The neutral La vacancy in hexagonal LaPtSb [P6_3mc] (24-atom cell) was studied in HSEsol, where its electronic DOS in a window of about ±0.4 eV centered on the Fermi energy equals 0.363 states/eV per atom.
Within hybrid DFT (HSE06), Pt substituting for Pd in La2PdGe2 [C2/m] (1 in 6) is found to have an electronic DOS in a window of about ±0.4 eV centered on the Fermi energy of 0.413 states/eV per atom.
An Au dopant on a Mg site (4-fold site) in hexagonal Mg5ZnGa2 [P6_3/mmc] (1 in 30) was studied in AM05, where its electronic DOS in a window of about ±0.4 eV centered on the Fermi energy equals 0.291 states/eV per atom.
A Si dopant on an Al site (next to 9 Al and 3 Mo) in rhombohedral MoAl5 [R-3c] (1 in 40) was studied in hybrid DFT (HSE06), where its electronic DOS in a window of about ±0.4 eV centered on the Fermi energy equals 0.232 states/eV per atom.
Within hybrid DFT (HSE06), hexagonal Hf5CuSb3 [P6_3/mcm] is found to have an electronic DOS in a window of about ±0.4 eV centered on the Fermi energy of 0.428 states/eV per atom.
Within r2SCAN+rVV10, tetragonal Zr2TiNi9 [P4/mmm] (remark: doubtful: the average over energy may be far from the value at the Fermi level itself, and can even change the other way) is found to have an electronic DOS in a window of about ±0.4 eV centered on the Fermi energy of 0.746 states/eV per atom.
Within EV93, a Te dopant on an In site in rock-salt InP (1 in 27) (remark: doubtful) is found to have an electronic DOS in a window of about ±0.4 eV centered on the Fermi energy of 0.370 states/eV per atom.
PtPdGe2 [Pmn21] was studied in mBEEF, where its electronic DOS in a window of about ±0.4 eV centered on the Fermi energy equals 0.274 states/eV per atom.